r2SCAN meta-GGA predicts that La2AgSn2 (space group P4/mbm) has a La 5d partial density of states at the Fermi level per eV per La atom of 0.94, a La 4f partial density of states at the Fermi level per eV per La atom of 0.061, an Ag 4d partial density of states at the Fermi level per eV per Ag atom of 0.068, a Sn 5s partial density of states at the Fermi level per eV per Sn atom of 0.010 and a Sn 5p partial density of states at the Fermi level per eV per Sn atom of 0.26. r2SCAN+rVV10 gives CuSrSb2 (space group P4/nmm, no. 129) a NN Cu–Sb separation of 2.61 Å, a Sb–Sb nearest-neighbor distance of 3.11 Å and a NN Sr–Sb separation of 3.35 Å. r2SCAN+rVV10 shifted to the HSE06 gap gives LaTlK2Br6 (space group R3, no. 146) a refractive index n (λ → ∞) of 1.75, an ε_inf of 3.07, an optical constant n at 589 nm of 1.79, a Δn (long-wavelength limit) of 0.016, an optical birefringence at 589 nm of 0.017 and a ν_d of 27. r2SCAN meta-GGA predicts that Li6HO5P (space group F-43m, no. 216) has an energy above the convex hull of 74 meV per atom, an atomization energy per atom of 4.31 eV per atom and a ρ of 1.88 g/cm3.